First-principles data

## PtGe2 (space group Pnnm), (010) surface, 6.2 Å film
DFT-PBEsol results
mean distance to the nearest neighbour: 2.466 Å
distance between the film's outermost nuclei: 4.610 Å
shortest distance between two atoms: 2.465 Å

## VMoO5 (space group P4/n), sheet, 2 layers
r2SCAN+D3(BJ) results
largest spin moment on one atom: 0.653 μB

## LuTaO4 (space group Pc, monoclinic)
revPBE results
theoretical band gap: 3.7 eV

## Pb3C2Ge (space group P3m1, trigonal)
PBEsol+D3(BJ) results
volume: 22 Å³/atom

## TaTe2 (space group R-3m), sheet, 1 layer
DFT-PBE results
work function: 4.3 eV

## NaGaSe2 (space group I4/mcm, tetragonal), neutral gallium vacancy, 32-site supercell
DFT-PBEsol results
remark: doubtful: the moment doesn't fit the electron count, so bands are partly filled on this k-mesh
net spin moment of the cell: 2.045 μB
largest spin moment on one atom: 0.169 μB

## wurtzite SiGe (space group P63mc, hexagonal), (11-20) surface plane, H-capped slab of thickness 3.9 Å
DFT-r2SCAN results
theoretical smallest direct gap: 3.550 eV

## MgAl3B8 (space group Pmmm, orthorhombic)
DFT-PBEsol results
lattice constant a: 3.266 Å
lattice constant b: 5.239 Å
lattice constant c: 6.026 Å

## TaNb2N3 (space group Amm2, orthorhombic), tantalum-site tungsten, site fraction 1/5
DFT-r2SCAN results
lattice constant a: 2.876 Å
lattice constant b: 2.944 Å
lattice constant c: 15.30 Å
mean distance from the doped site to its 6 nearest neighbours: 2.202 Å
change in volume per atom: -0.475 %

## α-HGaO2 (space group Pnma, orthorhombic), (0 1 0) surface plane, t_film = 7.4 Å
DFT (LDA) results
ionization energy: 7.0 eV

## HfZrCN (space group R3m), neutral Hf interstitial, 28-atom cell
DFT-PBE results
largest shift of a host atom: 1.869 Å

## 1T'-MoTe2, neutral helium at an interstitial site, 24-atom cell, μi = μi(pure element)
r2SCAN+D3(BJ) results
formation energy: 0.7 eV

## Bi2Pd (space group I4/mmm, tetragonal), two-dimensional structure, number of layers: 4
vdW-DF-cx results
work function: 3.7 eV

## MnS (space group R-3m, rhombohedral)
DFT (LDA) results
largest spin moment on one atom: 4.453 μB
expt.: MnS (α, Fm-3m): ordered moment 5 μB (for Mn, low temperature, neutron diffraction)

## TiRu2NbO8 (space group Cmmm, orthorhombic)
DFT-HSE06 results
largest spin moment on one atom: 0.950 μB

## Ba2ZrTaO6 (space group Fm-3m)
revTPSS results
density of states within about 0.4 eV of the Fermi level: 0.188 states/eV per atom

## IrRhNiAl3 (space group P4mm, tetragonal)
DFT-PBE results
volume: 13 Å³/atom

## CsRbSe3 (space group Cmc21, orthorhombic)
MACE-MPA-0 (machine-learned potential) results
transverse speed of sound in a polycrystal: 1.057 km/s
elastic Debye temperature: 103.9 K

## In2SbBi, (11-20) film, about 7 Å thick ({110} on the underlying cubic axes)
rSCAN results
electron affinity: 4.2 eV

## rutile GeO2 (space group P42/mnm, tetragonal), (0 0 1) surface plane, t_film = 10.2 Å
PBE+D3(BJ) results
remark: doubtful: it includes the strain energy of another functional's geometry
surface energy: 2.4 J/m2

## MgCd2ZnS4 (space group P3m1, trigonal), zinc-site iron, site fraction 1/4
DFT-r2SCAN results
largest spin moment on one atom: 3.444 μB

## cubic Laves phase HfZn2
SCAN results
density of states within about 0.4 eV of the Fermi level: 0.878 states/eV per atom

## AlNbO4 (space group Cmc21, orthorhombic)
DFT-PBE results
volume: 12 Å³/atom

## Hf5C2N3 (space group C2/m, monoclinic), nitrogen-site boron (site 2 of 2), site fraction 1/9
DFT-PBE results
density of states within about 0.4 eV of the Fermi level: 0.242 states/eV per atom